First-principles data

low-density SiO2 glass, one HCl molecule, at one supercell's bottleneck, ringed by 9 Si and 9 O atoms and centred 2.72 Å from the nearest atom of the empty host, with a closest H–O contact of 2.71 Å by r2SCAN+rVV10 (remark: the glass is a bond-switching model; the top is approximate, as no saddle converged) → hopping distance for the barrier crossing 5.3 Å, largest shift in position of a glass atom from before to after the hop 0.1 Å, single-hop migration barrier from the shallower site (coarser settings) 0.19 eV, energy barrier for that single jump from its lower-energy side at coarser settings 0.20 eV